First-principles data

## CoAlGe (space group P4/nmm), Sn substituting for Ge, 1 in 8
DFT-LDA results
remark: doubtful: it includes the strain energy of another functional's geometry
ΔE_sub: 0.67 eV

## rhombohedral Li2TlBiCl6 (space group #148), Na_Li defect, 1 in every 6 substituted
SOGGA results
remark: doubtful: it includes the strain energy of another functional's geometry
ΔE_sub: 0.12 eV

## rhombohedral Mg2Fe3P (space group #166), Ru_Fe defect, 1 in every 12 substituted
HSE06 hybrid DFT results
remark: not the ground state; doubtful
ΔE_sub: -1.50 eV

## orthorhombic Y2Pd3RhGe4 (space group #21), In_Pd defect (4-fold site), 1 in every 9 substituted
r²SCAN-L results
remark: doubtful: it includes the strain energy of another functional's geometry
ΔE_sub: 1.45 eV

## stannite-type Cu2ZnGeTe4, Mg_Zn defect, 1 in every 4 substituted
r2SCAN meta-GGA results
ΔE_sub: -0.82 eV

## rhombohedral TaWS4 (space group #160), Bi_S defect (site 4 of 4), 1 in every 16 substituted
rev-vdW-DF2 results
remark: doubtful: it includes the strain energy of another functional's geometry
ΔE_sub: 2.63 eV

## tetragonal HfZrTi2N4 (space group #123), Mo_Ti defect, 1 in every 8 substituted
SevenNet-l3i5 (machine-learned potential) results
ΔE_sub: 2.98 eV

## hexagonal BaPtZn (space group #194), In_Zn defect, 1 in every 12 substituted
r2SCAN meta-GGA results
ΔE_sub: 0.11 eV

## chalcopyrite CuBSe2 (space group I-42d), Zn substituting for B, 1 in 8
PET-OMat-S+D3(BJ) (machine-learned potential) results
ΔE_sub: -1.06 eV

## hexagonal gallium(III) sulfide, B_Ga defect (site 2 of 2), 1 in every 12 substituted
r²SCAN+SOC results
ΔE_sub: 1.34 eV

## L12 Pt3In (space group #221), Ti_In defect, 1 in every 8 substituted
vdW-DF3-opt1 results
remark: doubtful: it includes the strain energy of another functional's geometry
ΔE_sub: -2.48 eV

## In4Ga2P5As (space group Cm), S substituting for P (site 2 of 5), 1 in 15
HSE06 hybrid DFT results
remark: doubtful
ΔE_sub: 0.57 eV

## Hf3Au2Al (space group Fd-3m), Ag substituting for Au, 1 in 8
DFT (PBEsol) results
ΔE_sub: 0.95 eV

## tetragonal Pd7SnP2Te2 (space group #139), Sb_Te defect, 1 in every 4 substituted
HSE06 hybrid DFT results
ΔE_sub: 0.14 eV

## tetragonal lead diselenide (space group #140), Au_Pb defect, 1 in every 8 substituted
PET-OMat-S (machine-learned potential) results
ΔE_sub: 1.69 eV

## trigonal Ni2AuCuSn4 (space group #164), Zn_Sn defect (next to 3 Cu and 3 Ni), 1 in every 16 substituted
r2SCAN meta-GGA results
ΔE_sub: 0.62 eV

## CsCo2Se2 (space group I4/mmm), Br substituting for Se, 1 in 10
DFT (PBEsol) results
ΔE_sub: 0.91 eV

## orthorhombic Ag2SiS3 (space group #36), Fe_Si defect, 1 in every 6 substituted
DFT-LDA results
remark: doubtful: it includes the strain energy of another functional's geometry
ΔE_sub: 1.49 eV

## cubic Pt7Al (space group #225), Ge_Al defect, 1 in every 4 substituted
BEEF-vdW results
ΔE_sub: 1.37 eV

## cubic Sc2Ir (space group #227), Ru_Ir defect, 1 in every 8 substituted
AM05 results
remark: doubtful: it includes the strain energy of another functional's geometry
ΔE_sub: 1.10 eV

## wurtz-stannite MgCu2SiS4, Pd_Si defect, 1 in every 4 substituted
MACE-MPA-0 (machine-learned potential) results
ΔE_sub: 2.72 eV

## SrAu4CuGa2 (space group R-3m), Cd substituting for Cu, 1 in 4
HSE06 hybrid DFT results
ΔE_sub: 0.09 eV

## CoSe, S substituting for Se in a sheet, 1 in 18
r²SCAN+SOC results
remark: doubtful: it includes the strain energy of another functional's geometry
ΔE_sub: -0.53 eV

## tetragonal Fe2TlS2 (space group #139), Mn_Fe defect, 1 in every 10 substituted
PET-OMat-S (machine-learned potential) results
ΔE_sub: -0.04 eV